Simulation summary

compound  system  method  remark  core-level Ta 4f binding-energy shift (relative to Ta on W's site at charge -1) [eV]
2H-WS₂  S-site vacancy neighboring W-site Ta, 2H polytype, at the measured lattice, charge -1, atom: Ta with 5 S at 2.41 to 2.44 Å and 2 W at 3.04 Å, part of the defect  HSE06 ΔSCF on r2SCAN geometries  such values missed their lab check, which had only other elements; the frozen core may make Ta's shifts 10 to 20% too large  0.08